Within DFT (r2SCAN), a neutral Sn-on-Se antisite (next to 2 Hf and 1 Sn) in a sheet of HfSn2S3Se3 (27-atom cell, from the pure elements) (remark: doubtful) is found to have a formation energy of 2.29 eV.

Within r²SCAN+rVV10, F(i) (q = 0) in V2MgO2F6 (space group C2) (pure-element reservoirs, 33-atom supercell) (remark: doubtful: it includes the strain energy of another functional's geometry) is found to have a formation energy of -2.70 eV.